Simulation summary

PET-OMat-S (machine-learned potential) run on K2Na2OSe (P4mm), -0.8% biaxial strain in the (100) plane finished: strain energy E_s = 0.533 meV atom⁻¹, average in-plane normal stress (+ tensile, − compressive) = -0.459 GPa
PBEsol run on Mg2Zn2S3Se (Pm), +1.6% uniaxial strain along [010], other dimensions held finished: strain energy E_s = 1.642 meV atom⁻¹, stress along the uniaxial loading direction (positive for tension) = 1.502 GPa
MACE-MPA-0 (machine-learned potential) run on NiAs-type NbS, -1% uniaxial strain along [1-100] finished: strain energy E_s = 0.722 meV atom⁻¹, stress along the uniaxial loading direction (positive for tension) = -1.487 GPa
PBEsol run on Sn3Si5GeC3 (Cm), +1.5% biaxial strain in the (001) plane finished: strain energy E_s = 5.889 meV atom⁻¹, average in-plane normal stress (+ tensile, − compressive) = 3.380 GPa
SevenNet-0 (machine-learned potential) run on Hf3TiO8 (C2/m), -2.4% biaxial strain in the (001) plane finished: strain energy E_s = 12.19 meV atom⁻¹, average in-plane normal stress (+ tensile, − compressive) = -6.654 GPa
PBEsol run on LiCuGa2Se2S2 (C2), -2.4% biaxial strain in the (010) plane finished: strain energy E_s = 5.537 meV atom⁻¹, average in-plane normal stress (+ tensile, − compressive) = -1.865 GPa
PET-MAD-S 1.6+D3(BJ) (machine-learned potential) run on PdPtSn2S8 (P-1), +3.6% biaxial strain in the (100) plane finished: strain energy E_s = 29.47 meV atom⁻¹, average in-plane normal stress (+ tensile, − compressive) = 6.075 GPa
PBEsol run on In (I4/mmm), +1% uniaxial strain along [001] (remark: doubtful: the k-mesh, or the interpolation on it, may be too coarse) finished: strain energy E_s = 0.272 meV atom⁻¹, stress along the uniaxial loading direction (positive for tension) = 0.122 GPa
rev-vdW-DF2 run on Se (P3121), +1.5% shear strain between [11-20] and [0001] finished: strain energy E_s = 0.597 meV atom⁻¹, shear stress = 0.509 GPa
PBEsol+SOC run on AlBPSb (P3m1), +1% biaxial strain in the (0001) plane finished: strain energy E_s = 2.555 meV atom⁻¹, average in-plane normal stress (+ tensile, − compressive) = 2.113 GPa
PBEsol run on CaTe (P63/mmc), +0.5% uniaxial strain along [1-100] finished: strain energy E_s = 0.113 meV atom⁻¹, stress along the uniaxial loading direction (positive for tension) = 0.257 GPa
PET-OMAD-S (machine-learned potential) run on Ga3Al2BAs6 (P3m1), +0.8% biaxial strain in the (0001) plane finished: strain energy E_s = 1.299 meV atom⁻¹, average in-plane normal stress (+ tensile, − compressive) = 1.207 GPa
PET-OMat-S (machine-learned potential) run on AlN (R3m), -1.6% uniaxial strain along [0001] finished: strain energy E_s = 3.369 meV atom⁻¹, stress along the uniaxial loading direction (positive for tension) = -6.181 GPa
rigid-ion Morse (force field) run on Mg3ZnO4 (Cmmm), +3.6% biaxial strain in the (001) plane, other dimensions held finished: strain energy E_s = 28.49 meV atom⁻¹, average in-plane normal stress (+ tensile, − compressive) = 12.32 GPa
SevenNet-l3i5+D3(BJ) (machine-learned potential) run on Ta2O5 (Pmmn), +3% biaxial strain in the (001) plane finished: strain energy E_s = 40.09 meV atom⁻¹, average in-plane normal stress (+ tensile, − compressive) = 14.22 GPa
PET-OMAD-S (machine-learned potential) run on Sr2CuO3 (Immm), +1% biaxial strain in the (010) plane finished: strain energy E_s = 1.769 meV atom⁻¹, average in-plane normal stress (+ tensile, − compressive) = 1.907 GPa
PBEsol run on full-Heusler Ba2AuSb, +4.5% biaxial strain in the (001) plane, other dimensions held finished: strain energy E_s = 33.73 meV atom⁻¹, average in-plane normal stress (+ tensile, − compressive) = 3.395 GPa
LDA run on Ba2HfS4 (I4/mmm), -2.25% biaxial strain in the (001) plane, other dimensions held finished: strain energy E_s = 15.77 meV atom⁻¹, average in-plane normal stress (+ tensile, − compressive) = -4.521 GPa
r2SCAN+rVV10 run on Au2Tl2I3Br5 (P1), +3% biaxial strain in the (001) plane, other dimensions held finished: strain energy E_s = 5.473 meV atom⁻¹, average in-plane normal stress (+ tensile, − compressive) = 0.760 GPa
r2SCAN run on Ca3WO6 (P21/c), +2.25% shear strain between [100] and [010] finished: strain energy E_s = 1.477 meV atom⁻¹, shear stress = 1.637 GPa
PBEsol run on ScBiO3 (Cc), -3% biaxial strain in the (001) plane finished: strain energy E_s = 12.63 meV atom⁻¹, average in-plane normal stress (+ tensile, − compressive) = -5.295 GPa
HSE06 run on LaPtSi (I41md), -1.5% biaxial strain in the (001) plane (remark: doubtful) finished: strain energy E_s = 4.852 meV atom⁻¹
LDA run on Sc2S3 (C2/m), -0.75% uniaxial strain along [010] finished: strain energy E_s = 0.435 meV atom⁻¹, stress along the uniaxial loading direction (positive for tension) = -0.941 GPa
r2SCAN run on In3GaP3As (Cm), +1.2% biaxial strain in the (001) plane finished: strain energy E_s = 2.612 meV atom⁻¹, average in-plane normal stress (+ tensile, − compressive) = 1.383 GPa